DFT results

According to HISS, beta-ZrSi (space group Cmcm) (+1% biaxial strain in the (010) plane) has an average DOS within approximately ±0.2 eV of the Fermi level of 0.209 states/eV per atom, an energy difference ΔE with respect to the unstrained lattice of 3.996 meV/atom and a mean in-plane normal stress in the tension-positive convention of 3.602 GPa.
At the GGA-PBEsol level, CdZnPb2SbP3 (space group P1) (at 8 GPa) shows an average DOS within approximately ±0.2 eV of the Fermi level of 0.047 states/eV per atom.
According to HSE06 hybrid DFT, LaPd2Ga (space group P63/mmc) has an average DOS within approximately ±0.2 eV of the Fermi level of 0.404 states/eV per atom.
At the GGA-PBEsol level, Ta2Cu2Si2AsP (space group P4mm) (at the lattice parameters of Zr2Cu2Si2AsP) shows an average DOS within approximately ±0.2 eV of the Fermi level of 0.411 states/eV per atom.
According to GGA-PBEsol, Ga5PSb4 (space group R3m) has an average DOS within approximately ±0.2 eV of the Fermi level of 0.040 states/eV per atom, a Voigt–Reuss–Hill shear modulus of 32.39 GPa, a VRH-averaged elastic modulus E of 81.40 GPa, a C11 of 102.2 GPa, a C12 of 34.91 GPa and a C13 of 28.32 GPa.
According to GGA-PBEsol, Au2Al (space group I4/mcm) (at the lattice parameters of Au2In) (remark: doubtful) has an average DOS within approximately ±0.2 eV of the Fermi level of 0.333 states/eV per atom.
According to DFT-LDA, Y3CuAl5 (space group P-62m) has an average DOS within approximately ±0.2 eV of the Fermi level of 0.413 states/eV per atom.
At the AM05 level, MnCo2Ge (space group Fm-3m) (under 10 GPa) shows an average DOS within approximately ±0.2 eV of the Fermi level of 0.310 states/eV per atom, a ⟨vF⟩ of 5.170 10⁵ m/s, a spin polarization ratio near the Fermi energy of 87.99 % and a largest on-site spin moment of 2.933 μ_B. When MnCo2Ge (L21, Fm-3m) at ambient pressure is measured, the ordered moment is 3.6 μB (for Mn).
At the r2SCAN meta-GGA level, SrAg2P (space group I-4m2) shows an average DOS within approximately ±0.2 eV of the Fermi level of 0.535 states/eV per atom, a ⟨vF⟩ of 3.723 10⁵ m/s, an orientationally averaged unscreened plasma frequency of 3.161 eV, an intraband plasma energy for polarisation parallel to the basal plane of 2.755 eV, a free-carrier plasma energy in the c direction of 3.847 eV and a direction-averaged resistivity scaling figure of merit (ρ0λ) of 20.24 10⁻¹⁶ Ω m².
At the WC level, Zr4Ga2CN (space group P-3m1) (remark: doubtful: the average over energy may be far from the value at the Fermi level itself, and can even change the other way) shows an average DOS within approximately ±0.2 eV of the Fermi level of 0.348 states/eV per atom.
According to MS-B86bl, SrFe2Sb2 (space group P-3m1) (on the lattice of SrMn2Sb2) (remark: doubtful: it relaxed to a cell whose proportions differ from the given one's by over 8%) has an average DOS within approximately ±0.2 eV of the Fermi level of 0.869 states/eV per atom, a spin polarization ratio near the Fermi energy of -33.51 % and a largest on-site spin moment of 3.094 μ_B.
According to WC, Ta6NiPt (space group Pm-3) has an average DOS within approximately ±0.2 eV of the Fermi level of 1.024 states/eV per atom.